a-Ga-Zn-O (cation ratio Ga:Zn = 1:5), Zn atom (bonded to 3 O and 1 H; to 4 O without the defect; 1.85 Å from the defect) at an O vacancy holding one H (charge +1; as H on metal; the missing O was bonded to 4 Zn; nearest metals Zn at 1.6 Å, Zn at 2.0 Å, Zn at 2.1 Å, Zn at 2.9 Å and Zn at 3.5 Å)
functional: r2SCAN
remark: such values missed their lab check; a learned potential made the glass
⁶⁷Zn quadrupolar coupling constant C_Q: 17.6 MHz
EFG asymmetry parameter η: 0.53

bare NiAl(110) surface, ordered monolayer of the alcohol C12H26O (R-OH → RO* + ½ H2, R = dodecyl), 3.46 molecules per nm², 2 per cell
functional: r2SCAN+rVV10 on rev-vdW-DF2 geometries
remark: this kind of calculation missed its lab check; such changes were mostly too negative
ΔΦ: -1.91 eV

a-In-Ga-O (cation ratio In:Ga = 1:2), O atom (neighbours Ga at 1.84 Å (which has 4 O), Ga at 1.93 Å (5 O), Ga at 1.96 Å (3 O); 3.06 Å from the defect) at an O vacancy with one H 3.7 Å away (charge 0; as H on metal; the missing O was bonded to 3 Ga; the metals nearest to the vacant site are Ga at 1.8 Å, Ga at 1.9 Å, In at 2.7 Å, Ga at 2.9 Å and Ga at 3.8 Å)
functional: HSE06 on r2SCAN geometries
remark: a learned potential made the glass; this form is never the stable one in HSE06
spin-up minus spin-down s-electron count in the atomic PAW sphere: 0.008 electrons
p-orbital spin population in the atom's PAW sphere: 0.042 electrons

W in place of one Si atom in the top plane of the Si/Ti-terminated C54-TiSi2(131) surface, axes a < b < c
functional: rev-vdW-DF2
remark: this method missed its lab check on pure metals
substitution energy of W for Si relative to bulk W and bulk Si: 2.25 eV
energy of segregation from the corresponding site 4.6 Å deep to this site (negative if favorable): 0.26 eV

amorphous mixed oxide of indium, gallium and zinc in the atomic proportions 1:1:4, O atom (bonded to 1 In and 2 Zn; 3.25 Å from the defect) at an O vacancy holding one H (charge +1; as H on metal; the missing O was bonded to 1 In and 2 Zn; nearest metals Zn at 1.7 Å, Zn at 1.7 Å, Zn at 2.8 Å, In at 3.0 Å and In at 3.3 Å)
functional: LAK on r2SCAN geometries
remark: such values missed their lab check; a learned potential made the glass; includes a lasting rearrangement of the glass
C_Q(¹⁷O): 4.39 MHz

α-quartz GeO2 (#152), Si_Ge–Al_Ge pair, charge +1, spin 1, about C1 symmetry, nucleus: O with 1 Si at 1.70 Å and 1 Al at 1.82 Å, 2.87 Å from the atom with the most spin
functional: DD-PBE0 on HSE06 geometries
Fermi contact hyperfine coupling a_iso of ¹⁷O: -28.1 MHz
anisotropic part b of the ¹⁷O hyperfine interaction (A∥ = a_iso + 2b): -63.7 MHz
oxygen-17 quadrupole coupling constant (QCC): -13.9 MHz
∫(ρ↑ − ρ↓) dV over the atom's Voronoi cell: 0.841 electrons

hexagonal TiB2 (#191), vacancy-mediated gold diffusion, on Ti's site, paired with a vacancy of Ti
functional: RPBE on r2SCAN geometries
remark: the same calculation in r2SCAN missed its lab check; may not be converged with the cell's size; an upper bound
diffusion activation energy at constant vacancy concentration: 4.51 eV

Ru(0001), with a quarter layer of O in hcp hollows (2×2), N atom (in C8H20N2Si; bonded to 2 C and Si) of reacted SiH2(NEt2)2 (split into C8H20N2Si (on O and Ru) and 2 × H (on Ru)), coverage 0.57 per nm²
functional: RPBE ΔSCF on r2SCAN+rVV10 geometries
remark: not checked against measurements; other products may be lower
core-level N 1s binding-energy shift (relative to N bonded to 2 C and Si in gaseous SiH2(NEt2)2, after adding the adsorbate-free surface's work function): -0.59 eV